First-principles data

Task: estimate the r²SCAN result for Sr3Ca2Si2N6 (No. 15).
Answer: stiffness coefficient c11 189 GPa, stiffness coefficient c12 76.0 GPa, stiffness coefficient c13 50.5 GPa, stiffness coefficient c22 122 GPa, stiffness coefficient c23 68.7 GPa and stiffness coefficient c33 183 GPa